Simulation summary

## Co5Pt3Pd2 (P4/mmm), Fe substituting for Co (next to 4 Co and 8 Pt), 20% Fe
PBEsol+DMFT results
largest lasting magnetic moment of any d shell in the paramagnetic regime: 2.562 Bohr magnetons
largest unscreened (instantaneous) d-shell local moment: 2.820 Bohr magnetons

## delafossite PdCoO2 (R-3m), Bi substituting for Co, 14.3% Bi
PBEsol+DMFT results
largest lasting magnetic moment of any d shell in the paramagnetic regime: 0.189 Bohr magnetons
largest unscreened (instantaneous) d-shell local moment: 1.095 Bohr magnetons

## TiNbSi<sub>2</sub>As<sub>2</sub> (P4mm), titanium-site vanadium, 1 in 4
PBEsol+DMFT results
largest lasting magnetic moment of any d shell in the paramagnetic regime: 0.124 Bohr magnetons
largest unscreened (instantaneous) d-shell local moment: 1.829 Bohr magnetons

## Mn<sub>2</sub>Zr<sub>2</sub>CGe<sub>2</sub> (I4/mmm), (100) facet, 3.8 Å film
PBEsol+DMFT results
largest lasting magnetic moment of any d shell in the paramagnetic regime: 3.853 Bohr magnetons
largest unscreened (instantaneous) d-shell local moment: 3.956 Bohr magnetons

## VAl5 (P6322), (10-10) surface, 8.4 Å film
PBEsol+DMFT results
largest lasting magnetic moment of any d shell in the paramagnetic regime: 3.029 Bohr magnetons
largest unscreened (instantaneous) d-shell local moment: 3.322 Bohr magnetons

## Mn<sub>2</sub>IrO<sub>4</sub> (Cmmm)
PBEsol+DMFT results
largest lasting magnetic moment of any d shell in the paramagnetic regime: 4.721 Bohr magnetons
largest unscreened (instantaneous) d-shell local moment: 4.753 Bohr magnetons

## La<sub>2</sub>MnRh<sub>3</sub>Sb<sub>4</sub> (P-4m2)
PBEsol+DMFT results
largest lasting magnetic moment of any d shell in the paramagnetic regime: 3.354 Bohr magnetons
largest unscreened (instantaneous) d-shell local moment: 3.530 Bohr magnetons

## TiNi<sub>4</sub>Cu (F-43m)
PBEsol+DMFT results
largest lasting magnetic moment of any d shell in the paramagnetic regime: 0.092 Bohr magnetons
largest unscreened (instantaneous) d-shell local moment: 1.625 Bohr magnetons

## VRhSb (F-43m)
PBEsol+DMFT results
largest lasting magnetic moment of any d shell in the paramagnetic regime: 1.161 Bohr magnetons
largest unscreened (instantaneous) d-shell local moment: 2.200 Bohr magnetons
mass enhancement m*/m: 2.073

## Ta<sub>3</sub>WRu<sub>2</sub> (P4/mmm), (101) facet, 6.0 Å film
PBEsol+DMFT results
largest lasting magnetic moment of any d shell in the paramagnetic regime: 0.088 Bohr magnetons
largest unscreened (instantaneous) d-shell local moment: 1.510 Bohr magnetons
mass enhancement m*/m: 1.046

## LaIrCoP<sub>2</sub> (I-4m2), phosphorus-site arsenic, 25% As
PBEsol+DMFT results
largest lasting magnetic moment of any d shell in the paramagnetic regime: 0.291 Bohr magnetons
largest unscreened (instantaneous) d-shell local moment: 1.410 Bohr magnetons

## Heusler TaCo<sub>2</sub>Al
PBEsol+DMFT results
largest lasting magnetic moment of any d shell in the paramagnetic regime: 0.475 Bohr magnetons
largest unscreened (instantaneous) d-shell local moment: 1.449 Bohr magnetons

## PtNi<sub>5</sub> (P4/mmm), (110) facet, 3.6 Å film
PBEsol+DMFT results
largest lasting magnetic moment of any d shell in the paramagnetic regime: 0.675 Bohr magnetons
largest unscreened (instantaneous) d-shell local moment: 1.054 Bohr magnetons
mass enhancement m*/m: 4.140

## CoCuAl<sub>3</sub> (R3m), neutral cobalt vacancy defect, 35-atom cell
PBEsol+DMFT results
largest lasting magnetic moment of any d shell in the paramagnetic regime: 0.410 Bohr magnetons
largest unscreened (instantaneous) d-shell local moment: 1.443 Bohr magnetons

## Mg<sub>2</sub>VI<sub>6</sub> (C2/m), freestanding sheet, 1 layer
PBEsol+DMFT results
largest lasting magnetic moment of any d shell in the paramagnetic regime: 3.019 Bohr magnetons
largest unscreened (instantaneous) d-shell local moment: 3.108 Bohr magnetons

## CuFeSb (R-3m)
PBEsol+DMFT results
largest lasting magnetic moment of any d shell in the paramagnetic regime: 1.074 Bohr magnetons
largest unscreened (instantaneous) d-shell local moment: 2.008 Bohr magnetons

## Cr2AgS4 (C2/m), (001) surface, 10.5 Å film
PBEsol+DMFT results
largest lasting magnetic moment of any d shell in the paramagnetic regime: 2.366 Bohr magnetons
largest unscreened (instantaneous) d-shell local moment: 2.809 Bohr magnetons

## Hf2Mn3Fe (R-3m)
PBEsol+DMFT results
largest lasting magnetic moment of any d shell in the paramagnetic regime: 0.791 Bohr magnetons
largest unscreened (instantaneous) d-shell local moment: 2.166 Bohr magnetons

## Co3B2O6 (Pnnm)
PBEsol+DMFT results
remark: not the ground state
largest lasting magnetic moment of any d shell in the paramagnetic regime: 2.885 Bohr magnetons
largest unscreened (instantaneous) d-shell local moment: 2.905 Bohr magnetons

## FeCo<sub>5</sub>Pd (R3m), (11-20) facet, 3.8 Å film
PBEsol+DMFT results
largest lasting magnetic moment of any d shell in the paramagnetic regime: 2.651 Bohr magnetons
largest unscreened (instantaneous) d-shell local moment: 2.848 Bohr magnetons

## TiW<sub>2</sub>NbO<sub>8</sub> (Pmm2)
PBEsol+DMFT results
largest lasting magnetic moment of any d shell in the paramagnetic regime: 0.214 Bohr magnetons
largest unscreened (instantaneous) d-shell local moment: 1.459 Bohr magnetons

## Cu<sub>2</sub>SO<sub>5</sub> (C2/m)
PBEsol+DMFT results
largest lasting magnetic moment of any d shell in the paramagnetic regime: 0.916 Bohr magnetons
largest unscreened (instantaneous) d-shell local moment: 0.963 Bohr magnetons

## MgFe<sub>2</sub> (Fd-3m)
PBEsol+DMFT results
largest lasting magnetic moment of any d shell in the paramagnetic regime: 1.273 Bohr magnetons
largest unscreened (instantaneous) d-shell local moment: 2.086 Bohr magnetons

## Pd<sub>2</sub>Co<sub>2</sub>Ni<sub>2</sub>Si<sub>3</sub> (Amm2)
PBEsol+DMFT results
largest lasting magnetic moment of any d shell in the paramagnetic regime: 0.346 Bohr magnetons
largest unscreened (instantaneous) d-shell local moment: 1.406 Bohr magnetons
mass enhancement m*/m: 1.398